Calculated properties

crystal	symmetry	system	method	remark	result
A15 trichromium silicide	-	-2.4% equibiaxial strain in (110)	hybrid DFT (HSE06)	-	density of states within about 0.2 eV of the Fermi level 0.485 states/eV per atom; energy relative to the unstrained cell 23.68 meV/atom; mean in-plane stress, positive in tension -14.94 GPa
tetragonal ScTiCuGa	P4mm, #99	-	DFT (r2SCAN)	-	density of states within about 0.2 eV of the Fermi level 0.882 states/eV per atom; mean Fermi velocity 1.886 10⁵ m/s; Drude plasma energy (mean over directions) 2.838 eV; Drude plasma energy (in the basal plane) 3.132 eV; Drude plasma energy (along c) 2.130 eV; resistivity times mean free path, ρλ (mean over directions) 15.73 10⁻¹⁶ Ω m²
PbGe3Si	Imm2	-	SOGGA	-	density of states within about 0.2 eV of the Fermi level 0.108 states/eV per atom
tetragonal Pb₂Fe₂OS₂F₂	I4/mmm, #139	at p = 6 GPa	DFT-LDA	-	density of states within about 0.2 eV of the Fermi level 0.438 states/eV per atom; spin polarisation near the Fermi level -53.22 %; largest spin moment on one atom 3.405 μB
CaMgAu2Sn	I-4m2	on the lattice of SrMgAu2Sn	HISS	-	density of states within about 0.2 eV of the Fermi level 0.414 states/eV per atom
hexagonal Ti₃IrGa₅	P6̄2m, #189	-	optB88-vdW	-	density of states within about 0.2 eV of the Fermi level 0.723 states/eV per atom
hexagonal Sc₄C₂SbTe	P6̄m2, #187	-	DFT-LDA	-	density of states within about 0.2 eV of the Fermi level 0.324 states/eV per atom
monoclinic ordered HgS₀.₄Se₀.₂Te₀.₄	C2/m, #12	-	r²SCAN+rVV10	-	density of states within about 0.2 eV of the Fermi level 0.367 states/eV per atom
cubic PtPb₂	Fm3̄m, #225	using the PtIn₂ cell parameters	hybrid DFT (HSE06)	-	density of states within about 0.2 eV of the Fermi level 0.319 states/eV per atom; mean Fermi velocity 11.36 10⁵ m/s
cubic TaZn₃	Pm3̄m, #221	-	vdW-DF3-opt2	-	density of states within about 0.2 eV of the Fermi level 0.317 states/eV per atom; mean Fermi velocity 5.919 10⁵ m/s
tetragonal Hf₃Si₂	P4/mbm, #127	-3% equibiaxial strain in (110)	DFT (r2SCAN)	-	density of states within about 0.2 eV of the Fermi level 0.622 states/eV per atom; energy relative to the unstrained cell 30.26 meV/atom; mean in-plane stress, positive in tension -9.327 GPa
MAX-phase Ta₂GaC	-	-2.4% equibiaxial strain in (0001)	hybrid DFT (HSE06)	-	density of states within about 0.2 eV of the Fermi level 0.282 states/eV per atom; energy relative to the unstrained cell 19.36 meV/atom; mean in-plane stress, positive in tension -9.720 GPa
orthorhombic VHf₂NbC₄	Cmmm, #65	using the VTa₂NbC₄ cell parameters	DFT (r2SCAN)	-	density of states within about 0.2 eV of the Fermi level 0.361 states/eV per atom
cubic V₆PtGa	Pm3̄, #200	-	r²SCAN+SOC	doubtful	density of states within about 0.2 eV of the Fermi level 1.135 states/eV per atom
ScTiMn4	F-43m	-	DFT-LDA	-	density of states within about 0.2 eV of the Fermi level 1.525 states/eV per atom; largest spin moment on one atom 0.000 μB
ZrGaAl2	I4/mmm	at 10 GPa	rVV10	-	density of states within about 0.2 eV of the Fermi level 0.303 states/eV per atom; mean Fermi velocity 6.700 10⁵ m/s
trigonal NbWSSe₃	P3m1, #156	at p = 8 GPa	optPBE-vdW	-	density of states within about 0.2 eV of the Fermi level 0.471 states/eV per atom
orthorhombic LaZnAl	Imm2, #44	+2% (001) biaxial strain, out-of-plane dimension fixed	DFT (PBEsol)	-	density of states within about 0.2 eV of the Fermi level 0.506 states/eV per atom; energy relative to the unstrained cell 8.149 meV/atom; mean in-plane stress, positive in tension 2.811 GPa
Mg2ZnNi	P4/mmm	-	hybrid DFT (HSE06)	-	density of states within about 0.2 eV of the Fermi level 0.313 states/eV per atom
MoAl2	Cmmm	on the lattice of TaAl2	LAK	-	density of states within about 0.2 eV of the Fermi level 0.653 states/eV per atom
orthorhombic Ga₂B₃As₃Sb₂	Imm2, #44	-	hybrid DFT (HSE06)	-	density of states within about 0.2 eV of the Fermi level 0.024 states/eV per atom
tetragonal RuCoNiAl₃	P4mm, #99	-2% equibiaxial strain in (001)	hybrid DFT (HSE06)	-	density of states within about 0.2 eV of the Fermi level 0.216 states/eV per atom; energy relative to the unstrained cell 12.22 meV/atom; mean in-plane stress, positive in tension -8.275 GPa
trigonal Ta₄VC₂N₃	P3m1, #156	-	rSCAN	-	density of states within about 0.2 eV of the Fermi level 0.471 states/eV per atom
tetragonal CaPdAlSi₂	I4̄m2, #119	+1.2% equibiaxial strain in (100)	DFT-LDA	-	density of states within about 0.2 eV of the Fermi level 0.225 states/eV per atom